First-principles data

According to optPBE-vdW, Rh4CoFe3As8 [Cm] (remark: doubtful: it includes the strain energy of another functional's geometry) has an E_mix (ref. CoRhAs2 and FeRhAs2, both Pmn21) of -5.538 meV atom⁻¹.